{"formula": "wurtzite GaN with In on 16.7% of the cation sites", "case": "stress-free, one quasi-random Ga40In8N48 cell, uniform polarization reversal through the layered hexagonal structure", "xc": "r²SCAN+rVV10", "average displacement of the anions with respect to the cations [Å]": 1.291, "effective charge of an anion over its travel [e]": -2.97}